crystal, space group, system, theory, remark, cell volume per atom [Å^3/atom]
Nd2VCrO6, "P4/mmm, #123", at 4 GPa, SevenNet-l3i5 (machine-learned potential), -, 12
NaBiTi2O6, P4mm, -, MACE-MPA-0+D3(BJ) (machine-learned potential), doubtful: it relaxed to a cell whose proportions differ from the given one's by over 8%, 12